- Cs2PbNb6Cl18 [R-3]: r2SCAN+rVV10 EFG V_zz (Cs) 3.13 ×10²¹ V/m², EFG asymmetry (Cs) 0.00, absolute value of eQV_zz/h at the cesium nucleus 0.260 MHz, max. NQR freq. (Cs) 0.056 MHz, EFG V_zz (Pb) -1.40 ×10²¹ V/m², EFG asymmetry (Pb) 0.00
- SrMgCu2Ge2 [P-3m1]: r²SCAN EFG V_zz (Sr) -1.28 ×10²¹ V/m², EFG asymmetry (Sr) 0.00, absolute value of eQV_zz/h at the strontium nucleus 9.43 MHz, max. NQR freq. (Sr) 1.57 MHz, EFG V_zz (Mg) 0.49 ×10²¹ V/m², EFG asymmetry (Mg) 0.00
- KZn2NpCl8 [R-3]: r2SCAN+U EFG V_zz (K) 0.65 ×10²¹ V/m², EFG asymmetry (K) 0.00, absolute value of eQV_zz/h at the potassium nucleus 0.943 MHz, max. NQR freq. (K) 0.471 MHz, EFG V_zz (Zn) -4.92 ×10²¹ V/m², EFG asymmetry (Zn) 0.00
- DyNi4B [P6/mmm]: r²SCAN EFG V_zz (B) -0.57 ×10²¹ V/m², EFG asymmetry (B) 0.00, absolute value of eQV_zz/h at the boron nucleus 0.555 MHz, max. NQR freq. (B) 0.278 MHz
- CsNaHgCl4 [P21/m]: r2SCAN+rVV10 EFG V_zz (Cs) -3.73 ×10²¹ V/m², EFG asymmetry (Cs) 0.18, absolute value of eQV_zz/h at the cesium nucleus 0.310 MHz, max. NQR freq. (Cs) 0.066 MHz, EFG V_zz (Na) 0.72 ×10²¹ V/m², EFG asymmetry (Na) 0.51
- Cs2AgF3 [C2/c]: r²SCAN EFG V_zz (Cs) 5.25 ×10²¹ V/m², EFG asymmetry (Cs) 0.62, absolute value of eQV_zz/h at the cesium nucleus 0.435 MHz, max. NQR freq. (Cs) 0.089 MHz, EFG V_zz (Ag) 16.0 ×10²¹ V/m², EFG asymmetry (Ag) 0.68
- Hg2SeO2F2 [P2/c]: r2SCAN+rVV10 EFG V_zz (Se) -41.4 ×10²¹ V/m², EFG asymmetry (Se) 0.78, EFG V_zz (O) 14.4 ×10²¹ V/m², EFG asymmetry (O) 0.62, absolute value of eQV_zz/h at the oxygen nucleus 8.92 MHz, max. NQR freq. (O) 2.51 MHz
- Ca2Au3Ga2 [Cmcm]: r²SCAN EFG V_zz (Ga) 5.12 ×10²¹ V/m², EFG asymmetry (Ga) 0.27, absolute value of eQV_zz/h at the gallium nucleus 21.2 MHz, max. NQR freq. (Ga) 10.7 MHz